First-principles data

SCAN predicts that Sc3Ge2N3O4 (I-4m2) (lattice fixed to that of Sc3Si2N3O4) has a calculated band gap Eg of 1.8 eV.
r2SCAN meta-GGA predicts that ThP2 (P4/nmm) has an average volume per atom of 22 Å^3/atom.
DFT-LDA gives GaAl2As3 (I-4m2) (biaxially strained by +2% in the (110) plane) an average volume per atom of 23 Å^3/atom.
TPSS gives Pb3C2Ge (P3m1) a density of states within about 0.4 eV of the Fermi energy of 0.274 states/eV per atom.